crystal & symmetry & system & functional & remark & surface energy γ [J/m²] \\
\hline
Sr6N2OF3 & #12 & (010) facet, d_slab = 11.1 Å & AM05 & - & 0.89 \\
In2Ga2N3As & P3m1 & (11-20) surface, 5.3 Å film & HSE06 hybrid DFT & doubtful: it includes the strain energy of another functional's geometry & 0.87 \\
LaScIn & #129 & (001) facet, d_slab = 7.8 Å & r2SCAN meta-GGA & - & 0.56 \\
TaW & Fd-3m & (110) surface, 9.1 Å film & DFT-LDA & doubtful: it includes the strain energy of another functional's geometry & 3.41 \\
NiCo2Se4 & #12 & (010) facet, d_slab = 5.3 Å & GGA-PBEsol & - & 0.69 \\
FeIr5 & #8 & (010) facet, d_slab = 5.4 Å & GGA-PBEsol & - & 3.35 \\
Pt2PdCu3 & #123 & (110) facet, d_slab = 7.7 Å & MACE-MPA-0 (machine-learned potential) & - & 1.60 \\
Y2HfN3 & #139 & (110) facet, d_slab = 9.5 Å & GGA-PBEsol & - & 1.16 \\
V2W5 & C2/m & (001) surface, 20.6 Å film & r2SCAN meta-GGA & - & 4.00 \\
Ni3In2 & P63/mmc & (10-10) surface, 9.0 Å film & r²SCAN+rVV10 & doubtful: it includes the strain energy of another functional's geometry & 1.61 \\
Cs2SnCl3Br & #107 & (100) facet, d_slab = 5.5 Å & HSE06 hybrid DFT & - & 0.07 \\
indium(I) selenide (In2Se) & #164 & (11-20) facet, d_slab = 8.1 Å & PET-MAD-S 1.6 (machine-learned potential) & - & 0.31 \\
TiAl2 & #59 & (100) facet, d_slab = 7.7 Å & WC & doubtful: it includes the strain energy of another functional's geometry & 1.57 \\
NiCuAl2 & #225 & (110) facet, d_slab = 4.1 Å & HSE06 hybrid DFT & doubtful: it includes the strain energy of another functional's geometry & 1.38 \\
AuSn5P4 & #139 & (100) facet, d_slab = 5.9 Å & HSEsol & doubtful: it includes the strain energy of another functional's geometry & 0.76 \\
Sn2Si3C4Ge & #44 & (010) facet, d_slab = 6.9 Å & r²SCAN+SOC & doubtful: it includes the strain energy of another functional's geometry & 1.32 \\
InAu2SnBi & #12 & (010) facet, d_slab = 8.9 Å & MACE-MPA-0 (machine-learned potential) & - & 0.45 \\
NiCuAl & #107 & (110) facet, d_slab = 6.2 Å & DFT-LDA & doubtful: it includes the strain energy of another functional's geometry & 2.01 \\
Ag2In3 & #12 & (110) facet, d_slab = 9.0 Å & optB88-vdW & - & 0.56 \\
Rh2Pd & #139 & (100) facet, d_slab = 8.1 Å & SOGGA & doubtful: it includes the strain energy of another functional's geometry & 2.66 \\
antiferroelectric potassium cyanide & - & (001) facet, d_slab = 5.3 Å & r2SCAN meta-GGA & - & 0.30 \\
NbVMo2 & #225 & (110) facet, d_slab = 6.6 Å & r2SCAN meta-GGA & - & 2.89 \\
Ta4Al5 & #139 & (100) facet, d_slab = 8.8 Å & HSE06 hybrid DFT & doubtful: it includes the strain energy of another functional's geometry & 2.07 \\
Ag2S3 & Fdd2 & (100) surface, 9.0 Å film & PET-MAD-S 1.6 (machine-learned potential) & - & 0.39 \\
CoCuAl5 & #160 & (11-20) facet, d_slab = 4.2 Å & EAM (force field) & - & 1.35 \\
WAl & #129 & (101) facet, d_slab = 11.3 Å & rev-vdW-DF2 & doubtful: it includes the strain energy of another functional's geometry & 2.97 \\
TaNi6Cu5 & #10 & (001) facet, d_slab = 6.1 Å & SevenNet-l3i5 (machine-learned potential) & - & 1.36 \\
Ag5Al & P-3m1 & (11-20) surface, 8.7 Å film & r2SCAN meta-GGA & - & 1.07 \\
Hf2Al & #140 & (100) facet, d_slab = 6.8 Å & PET-OMAD-S (machine-learned potential) & - & 2.07 \\
ZrNi2Si & P63/mmc & (10-10) surface, 3.4 Å film & HSE06 hybrid DFT & doubtful: it includes the strain energy of another functional's geometry & 2.66 \\
MnIr3Al2 & P-3m1 & (10-10) surface, 3.7 Å film & GGA-PBEsol & - & 2.75 \\
Cr4AlTe8 & #216 & (001) facet, d_slab = 16.6 Å & MACE-MPA-0 (machine-learned potential) & - & 0.21 \\